Crystal; Space group; System; Theory; Ionization energy [eV]
CuPN2; I-42d; (110) surface, N-terminated, with CuP beneath, from the bulk band edges; HSE06; 6.18
ZnS2; Pa-3; (210) surface, terminated by half a layer of Zn, with S beneath, from the bulk band edges; r²SCAN; 5.53